Calculated properties

| crystal | space group | case | theory | ΔE vs. the undeformed cell [meV atom⁻¹] | mean in-plane stress (negative in compression) [GPa] |
|---|---|---|---|---|---|
| MgCdTe2 | P-4m2 | +2.4% biaxial strain in the (001) plane, other dimensions held | SG4 | 9.038 | 1.797 |